| Compound | Symmetry | Case | Theory | Ionisation energy [eV] |
|---|---|---|---|---|
| K2TlBr3(010) slab | Immm | 13.1 Å thick | DFT (r2SCAN) | 5.80 |
| Cs2PbF2Cl2(100) slab | I4/mmm | 7.3 Å thick | DFT (PBEsol) | 5.12 |
| ordered Sn0.5Ge0.5Se2 | P21/m | two-dimensional crystal, number of layers: 2 | rev-vdW-DF2 | 5.93 |
| Y2CF2 | - | (11-20) film, about 7 Å thick (on the ordered crystal's own axes), with Sc for the outermost Y | DFT (PBEsol) | 3.96 |
| K2MnI5(100) slab | I4mm | 4.2 Å thick | HISS | 6.75 |
| LiSrP(11-20) slab | P63/mmc | 10.9 Å thick | TASK | 3.23 |
| ScTaCo2Bi2(100) slab | Pmn21 | 8.6 Å thick | hybrid DFT (HSE06) | 4.35 |
| BiAs3Se6(100) slab | P21/m | 21.9 Å thick | DFT (PBEsol) | 5.21 |
| Ca2MgSe3 | Immm | (100) surface, 8.1 Å film | r2SCAN+D3(BJ)-ATM | 4.80 |
| GaAlBAs3 | Cm | (010) surface, 5.6 Å film | sX-LDA | 5.65 |
| Zr2TiS6 | C2/m | two-dimensional crystal, number of layers: 2 | r2SCAN+D3(BJ) | 6.55 |
| AuAg2SiSe4(100) slab | I-42m | 11.5 Å thick | DFT (r2SCAN) | 5.95 |